CrTaO4 (Cmmm), ion: H, by: interstitial, directions: 3 by a learned potential (on structures that it relaxed and DFT didn't) -> E_m (H_i, 3D, MLIP) 1.482 eV